Computed values

Formula & Space group & Functional & Formation enthalpy [eV atom⁻¹] & expt. \\
\hline
Mn4Os2TlTe2 & I4/mmm & r²SCAN & -0.24 & - \\
copper cobaltite & I4₁/amd & r²SCAN & -1.19 & - \\
BaCoS₂ & Pmmn & r²SCAN & -1.41 & - \\
ThMnSiO & P4/nmm & r²SCAN & -1.89 & - \\
SrMnFeAs₂ & P3̄m1 & r²SCAN & -0.72 & - \\
Ba2ZnWO6 & Fm-3m & r²SCAN & -2.71 & - \\
Cs₂RbMoO₃F₃ & R3m & r²SCAN & -2.69 & - \\
Sc2CBr & R3m & r²SCAN & -1.16 & - \\
ThFe2Ge2 & I4/mmm & r²SCAN & -0.42 & - \\
MnNiSn & Cmcm & r²SCAN & -0.18 & - \\
scacchite (manganese chloride) & R3̄m & r2SCAN+U+rVV10 & -1.64 & formation enthalpy = -481.3 kJ/mol (hexagonal) \\
strontium hydroxide & Pnma & r²SCAN & -1.97 & formation enthalpy = -968.89 kJ/mol (single crystal, 298.15 K, evaluated value, derived via liquid data, dissociation pressure) \\
MnCo & Pm3̄m & r²SCAN & -0.12 & - \\
CsCaBi & P4/nmm & r²SCAN & -0.93 & - \\
Cs₂Mn₃Te₄ & Ibam & r²SCAN & -0.97 & - \\
LaFe₂O₆ & P3̄1m & r²SCAN & -2.06 & - \\